{"formula": "La2ZrIr4Ga3", "sg": "#115", "xc": "r2SCAN", "elastic constant C11 [GPa]": 190, "elastic constant C12 [GPa]": 102, "elastic constant C13 [GPa]": 110, "elastic constant C33 [GPa]": 203, "elastic constant C44 [GPa]": 24.8, "elastic constant C66 [GPa]": 57.6}
{"formula": "CdAl4S7", "sg": "Pmn21", "xc": "r2SCAN+rVV10", "splitting of the top two valence bands [eV]": 0.00}
{"formula": "C7H5MgNO5", "sg": "P21/c", "xc": "r2SCAN+rVV10", "elastic constant C44 [GPa]": 17.4, "elastic constant C55 [GPa]": 20.6, "elastic constant C66 [GPa]": 7.6, "elastic constant C15 [GPa]": 23.2, "elastic constant C25 [GPa]": 0.7, "elastic constant C35 [GPa]": 9.4}
{"formula": "ScRh4ZnGa2", "sg": "#123", "xc": "r2SCAN", "remark": "metallic, and in good metals electrons carry most of the heat", "K/μ": 2.14, "vl [km s⁻¹]": 5.66, "vt [km s⁻¹]": 3.04, "mean sound velocity vm [km s⁻¹]": 3.39, "Debye temperature (ΘD) [K]": 419, "minimum lattice thermal conductivity [W m⁻¹ K⁻¹]": 1.1}
{"formula": "Y3Pt8Au", "sg": "R3m", "xc": "r2SCAN", "R at λ = 450 nm [%]": 58, "R at λ = 550 nm [%]": 58, "R at λ = 633 nm [%]": 53, "R at λ = 650 nm [%]": 52}
{"formula": "CaHI2", "sg": "C2/m", "xc": "r2SCAN + SOC", "spin splitting of the valence band [meV]": 0.00, "k-linear spin-splitting coefficient of the valence band [eV Å]": 0.00, "SOC-induced conduction-band spin splitting [meV]": 0.00, "spin-splitting parameter α of the conduction band [eV Å]": 0.00}
{"formula": "Pd2Se3", "sg": "#12", "xc": "r2SCAN", "volume-normalised absorption cross-section of a small spherical particle in water over 400–700 nm [μm²/μm³]": 18, "volume-normalised absorption cross-section of a small spherical particle in water over 700–1350 nm [μm²/μm³]": 4.2}
{"formula": "NaCl-type yttrium monosulfide", "xc": "r2SCAN", "interband part of Im ε(ω) at a photon energy of 3 eV": 1.1, "interband part of Im ε(ω) at a photon energy of 5 eV": 2.8}
{"formula": "Ba2Zn7In", "sg": "#115", "xc": "r2SCAN", "Bader volume averaged over Ba sites [Å³]": 27.0, "Bader volume averaged over Zn sites [Å³]": 21.1, "Bader volume averaged over In sites [Å³]": 26.1}
{"formula": "Sr4Te2SeS", "sg": "#10", "xc": "r2SCAN+rVV10", "effective hole mass parallel to b [mₑ]": 0.59, "hole effective mass mh* at 3° from [100] [mₑ]": 0.65, "hole effective mass at 3° from the c* axis [mₑ]": 1.2}
{"formula": "PtSiSb", "sg": "P21/c", "xc": "r2SCAN", "electron effective mass along a direction 11° from [101] [mₑ]": 0.21, "electron effective mass along a direction 11° from [10−1] [mₑ]": 0.57, "effective mass of electrons along the crystallographic b axis [mₑ]": 0.69}
{"formula": "Sr2Cu2In", "sg": "#71", "xc": "r2SCAN", "bare plasma frequency ωpl [eV]": 3.77, "square root of the mean-square Fermi velocity [×10⁵ m/s]": 5.31, "interconnect figure of merit ρλ [×10⁻¹⁶ Ω m²]": 20.9, "smallest principal plasma frequency [eV]": 2.60, "largest principal plasma frequency [eV]": 4.72, "figure of merit ρλ along the optimal transport axis [×10⁻¹⁶ Ω m²]": 14.9}
{"formula": "LaPdPt2", "sg": "#166", "xc": "r2SCAN", "Bader volume averaged over La sites [Å³]": 20.1, "Bader volume averaged over Pd sites [Å³]": 17.2, "Bader volume averaged over Pt sites [Å³]": 19.9}
{"formula": "La4Sb2AsS", "sg": "#10", "xc": "r2SCAN+rVV10", "elastic constant C46 [GPa]": 19.4}
{"formula": "Mg2Co5InB2", "sg": "P4/mbm", "xc": "r2SCAN", "bare plasma frequency ωpl [eV]": 2.16, "square root of the mean-square Fermi velocity [×10⁵ m/s]": 2.13, "interconnect figure of merit ρλ [×10⁻¹⁶ Ω m²]": 25.0, "smallest principal plasma frequency [eV]": 1.43, "largest principal plasma frequency [eV]": 3.14, "figure of merit ρλ along the optimal transport axis [×10⁻¹⁶ Ω m²]": 12.7}
{"formula": "half-Heusler yttrium platinum bismuthide", "xc": "r2SCAN+rVV10", "G [GPa]": 48.0, "tensile modulus [GPa]": 124, "Poisson ratio": 0.30, "crystal density [g/cm3]": 11, "bulk modulus B [GPa]": 101, "universal elastic anisotropy index": 0.00}